Q: What does r2SCAN+U give for MnVF$_{4}$ (space group P2, No. 3)?
A: The atomic volume is 12.6 A^3/atom.

Task: estimate the r2SCANh result for Li$_{4}$TiO$_{4}$ (space group I222, No. 23).
Answer: atomic volume 10.5 A^3/atom

Q: What does DFT-r2SCAN give for NiMoF$_{6}$ (space group R$\bar{3}$, No. 148)?
A: The magnetic moment per atom is 0.00 μB/atom.

Task: estimate the AFQMC on cohesion (against r2SCAN) result for Ag$_{2}$Se (space group Cmcm, No. 63).
Answer: auxiliary-field quantum Monte Carlo correction to the cohesive energy -0.06 eV per atom

Task: estimate the DFT-r2SCAN result for LaScF$_{6}$ (space group C2, No. 5).
Answer: volumetric mass density 4.78 g/cm3, energy relative to the most stable decomposition products 84 meV atom⁻¹ and cohesion energy 5.95 eV per atom

Q: What does PBE+U linear response give for MnNbAsO2 (space group Ama2) (transition: Néel)?
A: The linear-response Curie–Weiss temperature Θ$_{CW}$ is -1492 K, the spin-wave bandwidth (linear response) is 120 meV and the spin-wave velocity (linear response) is 35.0 km/s.

Q: What does DFT-PBE give for K$_{3}$Ta$_{3}$O$_{6}$(BO$_{3}$)$_{2}$ (space group P$\bar{6}$2m, No. 189)?
A: The formation enthalpy is -2.64 eV per atom.

Q: What does r2SCAN+U give for RbFe2V2O8 (space group P-1)?
A: The atomic volume is 14.3 A^3/atom.